First-principles data

Within MACE-MPA-0 (machine-learned potential), Sn₂Si₇C (R3m, no. 160) (biaxial ε∥ = -0.75%, (0001) plane) (remark: without LO-TO splitting) is found to have a top zone-centre optical mode of 568 cm^-1.